Simulation summary

amorphous In-Ga oxide (In:Ga = 1:5), O atom (bonded to 3 Ga; 2.44 Å from the defect) at an O vacancy with one H 4.1 Å away (charge +1; as H on metal; the missing O was bonded to 3 Ga; the metals nearest to the vacant site are Ga at 2.2 Å, Ga at 2.6 Å, Ga at 2.9 Å, Ga at 3.1 Å and Ga at 3.1 Å) by DFT (r2SCAN) (remark: such values missed their lab check; a learned potential made the glass) => ¹⁷O quadrupole coupling C_Q (eQV_zz/h) 6.39 MHz, electric-field-gradient (EFG) asymmetry η 0.43
Pb₂ZrTiO₆ (R3m, no. 160), silver-for-zirconium substitution by DFT (r2SCAN) => nearest-neighbour Ag–O distance, charge state +4 1.97 Å, off-centre displacement of the Ag atom at charge +4 0.16 Å, nearest-neighbour Ag–O distance, charge state +3 1.99 Å, off-centre displacement of the Ag atom at charge +3 0.30 Å, nearest-neighbour Ag–O distance, charge state 0 1.99 Å, off-centre displacement of the Ag atom at charge 0 0.15 Å
GaMe3 adsorbed on α-cristobalite SiO2(101) with 4.9 Cl per nm², coverage 0.61 per nm², reacted: split into GaC2H6Cl (with Cl from the surface, unbound) and CH3 (on Si), 1 Ga-C bond opened by r²SCAN+rVV10 (remark: not checked against measurements; other products may be lower) => energy change on reactive adsorption of the gas-phase molecule (negative if exothermic) -1.21 eV
Ni₂Al₃ (P3̄m1, no. 164), unsupported nanowire of diameter 0.61 nm with its axis along [101̄0], made, 15-atom Al₉Ni₆ repeat unit by PBEsol on rescaled r²SCAN geometries (remark: not checked against measurements) => energy per atom relative to the bulk crystal at 0 K 1.169 eV/atom, energy relative to bulk, normalised to the nominal surface area (T = 0 K) 2.12 J/m2
clean Ir(111) surface, Zr atom (bonded to 4 N, and to 2 Ir of the surface) of intact adsorbed Zr(NEtMe)4, at a coverage of 0.63/nm² by RPBE ΔSCF on r²SCAN+rVV10 geometries (remark: not checked against measurements; less sure for a transition metal in a compound) => core-level Zr 3d5/2 binding-energy shift (relative to Zr bonded to 4 N in gaseous Zr(NEtMe)4, after adding the adsorbate-free surface's work function) 0.44 eV
GaN (space group P63mc) doped with 2.7×10²¹ cm⁻³ Pb (6.25% of the Ga sublattice), periodically repeated neutral dopants, lattice constants fixed at the undoped r2SCAN values, no SOC by TASK on r²SCAN geometries (remark: not checked against measurements; its carriers are neither clearly free nor bound) => mean energy of the minority-spin Pb s level in the conduction band (above the valence band edge) 3.23 eV, bottom of the minority-spin Pb s level in the conduction band (above the valence band edge) 2.99 eV, top of the minority-spin Pb s level in the conduction band (above the valence band edge) 3.48 eV, filling of the minority-spin Pb s level in the conduction band 0.0 %, share on Pb of the minority-spin Pb s level in the conduction band 33 %
O vacancy near the interface of HfO2/SiO2 on Si(001) (model 2), 2.4 Å inside a-SiO₂, from interface 3, the second interface of SiO₂ with HfO₂, at a 2-fold Si-coordinated site by DFT (r2SCAN) (remark: one site in one model; one charge is only metastable; the same calculation in HSE06 missed its lab check) => Et − Ev (+2/0), Si -0.89 eV
Mo(110)-(2×1)-O surface, 0.5 ML O in threefold hollows, band of the in-plane vibration of H bonded to three Mo (mixed with the up-and-down vibration of H bonded to three Mo; the higher in wavenumber of 2 such; one mode per cell) at the reacting site after the step H2S → SH* + H* (H2S dissociates at a bond to H), cell area 1.1 nm² by r²SCAN+rVV10 (remark: not checked against measurements; the product may have lower forms) => out-of-plane IR intensity per cell 0.8 km/mol
amorphous oxide with a metal composition of In:Ga:Zn = 2:1:3, H atom (of a hydroxyl; nearest O at 1.012 and 1.62 Å; its O has Ga at 1.91 Å (which has 4 O), Zn at 2.23 Å (5 O), In at 2.30 Å (6 O)) at interstitial H (charge +1; as a hydroxyl; nearest metals Ga at 2.2 Å, Zn at 2.4 Å, Zn at 2.6 Å, Ga at 2.9 Å and In at 2.9 Å) by HSE06 on r²SCAN geometries (remark: such values missed their lab check, which had only other elements; a learned potential made the glass) => electric quadrupole coupling constant C_Q of the ²H nucleus 0.169 MHz, electric-field-gradient (EFG) asymmetry η 0.05
wet hydrolysis step breaking the Si–C bond of SiF₃–CH₂OH, a low-k film cluster model with or without prior plasma exposure, microsolvated by 3 additional waters, in pure water, associative channel by DLPNO-CCSD(T)/CBS//B3LYP-D4 plus ωB97M-V/SMD solvation (remark: this method missed its lab check) => Gibbs free energy of the reactant complex relative to the separated reactants at 25 °C 21.4 kJ/mol, Gibbs free energy of the first transition state (Si-O bond formation and H transfer) relative to the separated reactants at 25 °C 53.3 kJ/mol, Gibbs free energy of the intermediate (adduct) relative to the separated reactants at 25 °C 20.1 kJ/mol, ΔG‡_TS2 vs. infinitely separated reactants, Si-O formation, Si-C scission and H transfer, 25 °C 146.2 kJ/mol, G_rel of the product complex (25 °C, reference: infinitely separated reactants) -85.8 kJ/mol
α-Al2O3 (R-3c), Ca on Al's site next to Ge on Al's site, charge +2, spin 1, about C1 symmetry, nucleus: O with 3 Al at 1.86 to 1.93 Å and 1 Ca at 2.14 Å, 2.14 Å from the atom with the most spin by PBEsol on HSE06 geometries => isotropic ¹⁷O HFCC -21.9 MHz, electron–nuclear dipolar coupling constant T for ¹⁷O (A∥ = A_iso + 2T) -27.8 MHz, ¹⁷O quadrupole coupling constant -4.52 MHz, Voronoi spin population of the atom 0.344 electrons
B1 PbSe, platinum interstitial by r²SCAN+rVV10 => platinum Bader net charge at a total defect charge of 0 -0.44 e
wurtzite AlN, palladium-for-aluminum substitution, μ_tot(q = +1) = 2 μB, μ_tot(q = 0) = 3 μB by HISS (remark: such values missed their lab check) => full width at half maximum of the emission band at 0 K for electron capture at charge +1 0.51 eV, emission bandwidth at 0 K for hole capture by a center of charge 0 0.46 eV
amorphous ternary oxide containing gallium and zinc in a mole ratio of 2 to 1, Ga atom (neighbours O at 1.80, 1.85, 1.88 and 1.93 Å; nearest metal Ga at 2.76 Å; 2.39 Å from the defect) at an O vacancy (charge +2; the missing O was bonded to 2 Ga and 1 Zn; nearest metals Ga at 2.0 Å, Ga at 2.4 Å, Zn at 2.9 Å, Ga at 3.0 Å and Zn at 3.7 Å) by DFT (r2SCAN) (remark: such values missed their lab check; a learned potential made the glass; includes a lasting rearrangement of the glass) => ⁷¹Ga C_Q -17.0 MHz, electric-field-gradient (EFG) asymmetry η 0.85
amorphous In-Zn oxide (In:Zn = 2:1), In atom (bonded to 6 O; 3.74 Å from the defect) at two interstitial H from a split H2 (charge 0; as one H on metal and a hydroxyl; the metals nearest to either H are Zn at 1.6 Å, Zn at 2.4 Å, In at 2.5 Å, Zn at 2.6 Å and In at 2.7 Å) by DFT (r2SCAN) (remark: not checked against measurements; a learned potential made the glass; with the core hole its sign may differ) => In 1s BE shift (initial state only) vs. mean In BE of the defect-free film -0.32 eV, In 1s binding energy shift without final-state effects, relative to the same atom in the absence of the defect -0.08 eV
amorphous MgAl₂O₄ network, reaction Mg-O + HF → Mg-F + H-O of one molecule with one Mg-O bond, at one 1.96 Å Mg–O bond chosen for a low-energy transition state, attacked Mg bonded to 5 O, leaving O bonded to 2 Al and 1 Mg at 109° and 133° to that bond, in the product by r²SCAN+rVV10 (remark: a learned potential made the glass; other bonds change too; the attacked bond doesn't fully break) => r(Mg_attacked–O_leaving) 2.14 Å, Mg–F_mol distance at the attacked Mg 2.03 Å, internuclear distance r from the transferred H to the F of the attacking molecule 2.25 Å, O(leaving)–H(transferred) distance 0.98 Å
ordered Mg₀.₇₅Cd₀.₂₅Te (P4̄3m, no. 215), sodium interstitial, ordered alloy by r²SCAN+rVV10 (remark: the guest may have taken a host atom's site; this charge state isn't settled) => nearest-neighbour Na–Te distance, charge state -1 2.85 Å
zinc-blende Ge₀.₅Si₀.₅ (F4̄3m, no. 216), chromium interstitial, modeled as ordered, net defect charge +1 e, 2S = 5, defects at 1 × 10²⁶ m⁻³, scattering by free carriers omitted by HSE06 (partly with r²SCAN force constants) + T-matrix and Boltzmann transport (remark: the same calculation in r2SCAN missed its lab check on dopants that give free carriers; leaves out scattering by the defect's spin or reorientation; the real, disordered material conducts heat much less well) => lattice thermal conductivity at 300 K with a boundary scattering length of 20 nm 8.51 W/(m·K), lattice thermal conductivity at 300 K with a boundary scattering length of 100 nm 18.5 W/(m·K), lattice thermal conductivity at 300 K with a boundary scattering length of 1000 nm 35.8 W/(m·K)
monoclinic ZrO₂ (P2₁/c, no. 14), nitrogen-for-oxygen substitution, O site in a shell of 3 Zr, mean radius 2.09 Å, charge states +2 and +1 with net moments of 1 μB and 0 μB respectively, the +1 state being metastable by DD-r²SCAN (remark: it has rearranged away from the named sites; one charge is never the lowest (negative U)) => charge-state transition level (2+/+) referenced to the VBM 2.59 eV, charge-state transition level (2+/+) under the CBM 3.42 eV
amorphous Ga-Zn oxide (Ga:Zn = 5:1), O atom (bonded to 3 Ga; 2.78 Å from the defect) at an O vacancy (charge 0; the missing O was bonded to 3 Ga; nearest metals Ga at 1.5 Å, Ga at 1.8 Å, Ga at 2.4 Å, Zn at 3.2 Å and Ga at 3.5 Å) by LAK on r²SCAN geometries (remark: such values missed their lab check; a learned potential made the glass) => ¹⁷O quadrupole coupling C_Q (eQV_zz/h) 5.59 MHz
the gas-phase dissociation NbF5(PMe3)⁺ (in loosely held pieces) → NbF4(PMe3)⁺ + F by ωB97M-V//ωB97X-D3(BJ) (remark: not checked against measurements) => energy change on dissociation at 0 K 3.43 eV
4H-SiC(0001), with one OH on each top Si atom, surface O atom (bonded to H and Si, and to Al of the adsorbate; donating an H bond to O; 0.1 Å above the adsorbate-free surface's top heavy atom) beside intact adsorbed AlMe2(OiPr), coverage 1.02 per nm² by r²SCAN ΔSCF on r²SCAN+rVV10 geometries (remark: its lab check passed, but had no case like this; an idealized termination) => BE(O 1s) relative to E_vac of the surface prior to adsorption (single-line experimental calibration) 537.60 eV
InGaZnO₄ (P2/m, no. 10), complex of a fluorine-for-oxygen substitution and a lithium-for-zinc substitution, cations ordered, O site, first shell of 3 In + 1 Zn with mean distance 2.12 Å, m_tot = 1 μB at q = +1 and 0 μB at q = 0, metastable (not lowest-energy) state at q = +1 by HISS + one-dimensional multiphonon theory with HSE06 coupling (remark: other routes probably dominate; such values missed their lab check badly, and real capture can be far faster) => electron trapping cross-section at 300 K, direct multiphonon mechanism, trap charge +1 before capture 3.3e-24 cm²
restructured a-Si₃N₄ with NH₂ and NH, one impact of a neutral 50 eV Ar atom, impact at θi = 75°, aimed 0.93 Å off H lying 0.8 Å below the top and 1.55 Å off N lying 1.4 Å below the top, slab held at 0 K by r²SCAN molecular dynamics (remark: one trajectory, not a mean; a learned potential made the glass) => final kinetic energy Ek of the atoms left behind after a 197 fs simulation 3.64 eV, change in potential energy ΔU at the end of the trajectory, t = 197 fs 3.02 eV, dissipated energy E_diss from damping that mimics the surrounding solid (end of run, 197 fs) 1.82 eV